DFT results

Within HSE06, SrP3 in C2/m is found to have a calculated band gap of 0.96 eV.